DFT results

formula & symmetry & system & theory & remark & result \\
\hline
hydroxylated rutile SnO2(110) with 4.7 terminal OH and 4.7 bridging OH per nm² & - & reaction O-H* + HfCl4 → O-HfCl3* + HCl (first ligand exchange), 1.29 nm² cell & RPBE//r²SCAN+rVV10 & not checked against measurements; sensitive to the slab's thickness & reaction energy ΔE, separated reactants → separated products 0.20 eV; ΔE_rxn from the separated reactants to the adsorbed products, prior to desorption 0.34 eV; energy required to desorb the gaseous product -0.15 eV \\
substitutional N at the O site in a-InGaZnO with In:Ga:Zn = 2:3:1 & - & mean over sites & HSE06 (relaxed in HSE06) & a learned potential made the glass; not checked against measurements, and a related check on crystals missed; the sites that gave a value needn't be typical & ΔE_rxn of O vacancy filling (½N2 reference, charge 0 → -1, EF = EC, negative when favored) 0.06 eV; ΔE_rxn of O vacancy filling (½N2 reference, charge +2 → -1, EF = EC, negative when favored) -0.38 eV \\
initially bare Ru(0001), after adsorbing 7.9 O per nm² & - & reaction O(g) → O(surface), 0.76 nm² cell & rev-vdW-DF2//r²SCAN+rVV10 & r2SCAN+rVV10 missed its lab check & mean energy of reaction for building up this coverage from zero -5.89 eV \\
a-InGaZnO4 & - & In atom (bonded to 5 O at 2.05 to 2.27 Å), defect-free, quenched sample 6 & LAK on r²SCAN geometries & such values missed their lab check, which had only other elements; a learned potential made the glass; the sign means little, as η is near 1 & ¹¹⁵In NMR quadrupolar coupling parameter C_Q -207 MHz \\
amorphous 2:2:1 indium-gallium-zinc oxide & - & Ga atom (bonded to 4 O at 1.82 to 1.86 Å), defect-free, quenched sample 1 & HSE06 on r²SCAN geometries & such values missed their lab check; a learned potential made the glass & NQCC C_Q for Ga-71 -15.1 MHz \\
α-cristobalite SiO2(101) with 4.9 Q3 silanols (single Si-OH) per nm² & - & reaction O-Ru(EtCp)* + H2O + H2O → O-Ru(OH)* + EtCpH + H2O (co-reactant's ligand exchange; following O-H* + Ru(EtCp)(dmpd) → O-Ru(EtCp)* + Hdmpd; the grafted Ru is bonded to one O and one OH of the surface; dmpd = 2,4-dimethylpentadienyl), 1.63 nm² cell & r²SCAN+rVV10 & not checked against measurements; other bonds change too & reaction energy ΔE, separated reactants → separated products 2.35 eV \\
amorphous 2:1:2 indium-gallium-zinc oxide & - & Zn atom (with a share of the trapped electrons; neighbours O at 1.94, 1.98 and 2.21 Å; nearest metal In at 2.71 Å; 4.77 Å from the defect) at interstitial H (charge -1; as a hydroxyl; nearest metals In at 2.6 Å, Zn at 2.7 Å, In at 2.7 Å, In at 2.7 Å and In at 2.8 Å) & HSE06 ΔSCF on r²SCAN geometries & not checked against measurements; a learned potential made the glass; it may ionize in a larger cell; metals trap two of the electrons, and in HSE06 such forms are almost never as stable as charge +1; includes a lasting rearrangement of the glass; without the cell's charged background, about 0.2 eV higher per unit of positive charge & zinc 2p core-level binding energy minus its mean value in the film without defects -0.47 eV \\
shorted FeCAP made of (001)-oriented Pca21 Hf0.5Zr0.5O2 and Mo(110) electrodes & - & 8 cation planes thick, ordered alloy, bcc Mo strained to fit the film, abrupt single-domain model, polarization counted from cubic fluorite, with 1/2 H added for each outermost cation at its top interface & TASK on r²SCAN+rVV10 geometries & not checked against measurements; such voltages were far off in lab checks, mostly with the wrong sign & Vbi at D = 0 (top electron barrier minus bottom) 0.14 V \\
Pd on W's site in amorphous WN & - & mean over sites & r2SCAN meta-GGA & a learned potential made the glass & Bader charge on the Pd atom 0.05 e; VB(Pd) 15.7 Å^3; magnetic moment on Pd 0.0 μ_B; nearest-neighbor distance of Pd 2.13 Å \\
a free-standing (001) film of 6 cation layers cut from polar orthorhombic (Pca21) HfO2 & - & polar axis c, with 2 NH3 taken up on each face per 26 Å² cell, faces named by its polarization as cut & r²SCAN+rVV10 & not checked against measurements; the film left that phase as it relaxed, and what it became depends on the search & average bond length in cation layer 1 from the positive polar surface 2.134 Å; average bond length in cation layer 2 from the positive polar surface 2.108 Å; average bond length in cation layer 3 from the positive polar surface 2.111 Å; average bond length in cation layer 4 from the positive polar surface 2.111 Å; average bond length in cation layer 5 from the positive polar surface 2.108 Å; average bond length in cation layer 6 from the positive polar surface 2.134 Å \\
Cl-covered Si(001)-2×1, strained by −3.0% in its plane & - & reaction GeH4(g) + Cl* → H* + GeH3Cl(g) (exchange with a surface group; the two bonds swap partners) at a surface Si atom, 2.22 nm² cell & rev-vdW-DF2//r²SCAN+rVV10 & not checked against measurements; includes a rearrangement after desorption & overall energy barrier including desorption (largest rise from any state to a later one) 1.64 eV \\
gas-phase reaction Al(CH3CH(CH3)O)(CH3)2 + SiCl(OSiH3)3 → Al(CH3)2Cl + Si(OSiH3)3(OCH(CH3)2) & - & second reactant: a molecular model of a chloride; surface modeled: silica & PBE0-D3(BJ)//ωB97X-D3(BJ) & not checked against measurements & enthalpy of reaction at 298 K -49.6 kJ/mol \\
atomic nitrogen (one atom) on a pristine freestanding monolayer h-BN nanosheet & - & - & rev-vdW-DF2 on r²SCAN+rVV10 geometries & r2SCAN+rVV10 missed the one such barrier measured; bonds of the sheet break open; the atom probably desorbs more easily than it passes; changing places with one of the sheet's atoms may be far easier; changing places with one of the sheet's atoms is probably far easier; partly strain, at r2SCAN+rVV10's lattice constant & penetration barrier through the sheet from the landing site 2.28 eV \\
substitutional Cl at the O site in a-InGaZnO with In:Ga:Zn = 2:1:1 & - & Fermi level at the conduction band minimum, against ½Cl2 and ½O2 & HISS & a learned potential made the glass; not checked against measurements; some of its traps are shallow in r2SCAN, and may ionise in a larger cell & SD of E_form over sites (charge state -1) 0.67 eV \\
clean W(110) surface & - & reaction MoO2Cl2 → MoO2Cl* + Cl* at a full inhibitor layer of (dimethylamino)trimethylsilane (bound by SiMe3(NMe2) → SiC5H14N* + ½ H2; 2.0 per nm²), 1.48 nm² cell, gas at 10 Pa & transition-state theory on optB88-vdW//r²SCAN+rVV10 & not checked against measurements; with estimated vibrations & log10(net TOF / s⁻¹) at 250 °C, without competing reactions 4.2; log10(net TOF / s⁻¹) at 400 °C, without competing reactions 4.2; log10(net TOF / s⁻¹) at 550 °C, without competing reactions 4.1 \\
cleavage of the Si–N bond of the silicon nitride cluster model Si(OH)3-N(SiH3)2 by HCl in aqueous solution & - & 3 further explicit waters, etchant at 1 mol/L, its parts already together, an alternative to the lowest path found, associative path & PBE0-D3(BJ)/SMD//B3LYP-D4 & this method missed its lab check; ωB97M-V's Si-N barriers are far below those from measured etch rates & effective activation Gibbs energy at 25 °C (maximum rise above the lowest preceding minimum, reactants included) 66.6 kJ/mol \\
Mn–Cs pair (neutral atoms, isolated) & - & lowest electronic state found, head-on collision, by centre-of-mass energy & scalar-relativistic MP2 & not checked against measurements & closest-approach distance at 1 eV 2.861 Å; closest-approach distance at 100 eV 1.112 Å; closest-approach distance at 300 eV 0.869 Å; closest-approach distance at 1000 eV 0.621 Å; closest-approach distance at 3000 eV 0.4452 Å \\
regular Ge-Ge bond near the nitrided GeO2/Ge(001) interface & - & 1.1 Å into the Ge from interface 2, total charge 0, reaction: among the atoms of Ge-Ge + H2O, a step that breaks Ge-Ge and O-H and forms Ge-H and Ge-H & HSE06 + transition-state theory with a kT/h prefactor & one path at one site in one model; a more direct path may be much lower; not checked against measurements & log10(k_forward [s⁻¹]), ZPE included, at 125 °C -13.2; log10(k_forward [s⁻¹]), ZPE included, at 400 °C -2.3; log10 of the reverse-reaction rate per second with zero-point vibrational energy correction, 125 °C -1.5; log10 of the reverse-reaction rate per second with zero-point vibrational energy correction, 400 °C 4.6 \\
TiN(111) covered by 2/3 ML O + 1/3 ML OH, both on the N sites that continue the bulk lattice & - & C atom (bonded to 2 C and O) of intact adsorbed hexafluoroacetylacetone (enol), coverage 1.08 per nm² & PBEsol ΔSCF on r²SCAN+rVV10 geometries & not checked against measurements; an idealized termination; a bond of the surface opens & core-level C 1s binding-energy shift (relative to C bonded to O and 2 C in gaseous Hhfac, 1.31, 1.36 and 1.52 Å from its heavy neighbours, after adding the adsorbate-free surface's work function) -4.63 eV \\
fluorine-passivated β-Ga2O3(010) with 11.6 fluorine atoms per nm² & - & reaction Ga* + 3 F* + CO(g) → Ga vacancy + GaF3(CO)(g) at a top Ga atom (originally bonded to 3 F and 2 O), 1.37 nm² cell & ωB97M-V//r²SCAN+rVV10 & not checked against measurements; the surface is metastable, as it has a lower form & ΔE_overall per atom removed 4.40 eV \\
single adatom of Mo on Cu(111) with one quarter of its top-layer sites taken by Si & - & - & DFT (PBEsol) & not checked against measurements; functionals disagree on its spin; the added element's arrangement is assumed & lowest hopping diffusion barrier 0.653 eV \\
clean NiAl(110) & - & surface Ni atom (bonded to H, 6 Al and 4 Ni, and to Al of the adsorbate; 0.1 Å above the adsorbate-free surface's top heavy atom; one of 2 alike) beside intact adsorbed AlH3(NMe3), coverage 1.08 per nm² & RPBE ΔSCF on r²SCAN+rVV10 geometries & its lab check passed, but had no case like this & BE(Ni 2p3/2) relative to the Fermi edge with single-line experimental calibration 853.21 eV; Ni 2p3/2 BE shift from the substrate signal 0.33 eV \\
gaseous NiCpH & - & name: (cyclopentadienyl)hydridonickel & B2GP-PLYP-D3(BJ)//ωB97X-D3(BJ) & not checked against measurements & IP_vert 8.71 eV; adiabatic ionization energy (rearranged cation) 6.48 eV; first VDE of the corresponding monoanion 2.14 eV \\
HfZrO4 & Pc & Ti on Hf's site, polar orthorhombic phase, Hf and Zr in alternate (001) planes, charge +1, spin 1/2, about C1 symmetry, nucleus: O with 1 Hf at 2.13 Å, 1 Ti at 2.14 Å, 1 O at 2.29 Å and 1 Zr at 2.29 Å, with the most spin & r²SCAN on HSE06 geometries & a lower, rearranged state exists & nuclear quadrupole coupling constant of ¹⁷O -8.16 MHz; Voronoi spin population of the atom 0.549 electrons \\